Calculated properties

ZnCdMg2O4 (P4/mmm, #123) by GGA-PBEsol => E_f -1.89 eV/atom
SbNbO4 (Cmmm) by GGA-PBE (remark: doubtful: it includes the strain energy of another functional's geometry) => E_f -1.80 eV/atom
NbTaCN (Pm, #6) by r²SCAN => E_f -0.51 eV/atom
ordered Ga0.5Al0.5N (P3m1, #156), P3m1 ordering, 38% unlike pairs by SevenNet-0+D3(BJ) (machine-learned potential) => E_f -1.08 eV/atom